Computed values

NbSn$_{2}$S$_{6}$ (No. 12), +1.5% uniaxial strain along [001] by LDA → DOS near E$_{F}$ (about ±0.2 eV) 0.218 states/eV per atom
ZnAl$_{2}$B$_{6}$ (No. 191) by WC → DOS near E$_{F}$ (about ±0.2 eV) 0.103 states/eV per atom
Ir3AgCu2 (P3m1), on the lattice of Co3AgCu2 by mBEEF → DOS near E$_{F}$ (about ±0.2 eV) 0.674 states/eV per atom
Ga$_{5}$Al$_{3}$Te$_{3}$Se$_{5}$ (No. 156) by MVS → harmonic mean of the directional hole effective masses 0.343 m_0